Task: estimate the DFT (PBEsol) result for a cadmium atom occupying a calcium lattice site in CaMg2Au2 in No. 139 (1 in 5).
Answer: density of states within about 0.4 eV of the Fermi level 0.400 states/eV per atom